Simulation summary

## amorphous In-Zn oxide (In:Zn = 5:1), In atom (bonded to 6 O; 3.83 Å from the defect) at an O vacancy holding two H (charge 0; as two H on metals; the missing O was bonded to 3 In; nearest metals In at 2.0 Å, In at 2.1 Å, In at 2.2 Å, In at 3.3 Å and Zn at 3.3 Å)
r2SCAN results
remark: such values missed their lab check, which had only other elements; a learned potential made the glass
¹¹⁵In NMR quadrupolar coupling parameter C_Q: -318 MHz
EFG asymmetry parameter η: 0.45